Compound & Symmetry & Case & Functional & Lowest optical phonon at the zone centre (negative if imaginary) [cm⁻¹] \\
\hline
CsCl-type CsBr & Pm-3m & -2.4% biaxial strain in the (110) plane & PET-OMAD-S (machine-learned potential) & 64.01 \\
SnZnCdO$_{4}$ & Pmma & - & MACE-MPA-0+D3(BJ) (machine-learned potential) & 46.55 \\
Al$_{2}$ScInO$_{6}$ & P2$_{1}$/c & - & PBE & -79.17 \\
AlGaNP & P3m1 & under biaxial strain of +2% in the (0001) plane & PBEsol & 114.2 \\
AlB2-type tantalum diboride & - & (0001)-plane biaxial strain: +1.5%, cell clamped out of plane & PBEsol & 387.0 \\
boron arsenide (BAs) & P6$_{3}$/mmc & uniaxial strain ε = +1.5% along [11$\bar{2}$0] & vdW-DF & 23.27 \\
AlGa$_{3}$Sc$_{4}$N$_{8}$ & Pm & - & PET-OMAD-S (machine-learned potential) & 112.9 \\
RuSi & P-6m2 & - & PBEsol & 271.8 \\
Al$_{7}$Cu$_{4}$Ni$_{2}$Co$_{2}$ & P3m1 & - & EAM (force field) & 43.04 \\
Al$_{2}$CuAg & P$\bar{6}$m2 & - & PBE & 66.89 \\
GaInSc$_{2}$O$_{6}$ & P$\bar{6}$m2 & - & MACE-MPA-0+D3(BJ) (machine-learned potential) & -133.9 \\
InBSbAs & R3m & - & PET-MAD-S 1.6 (machine-learned potential) & 27.28 \\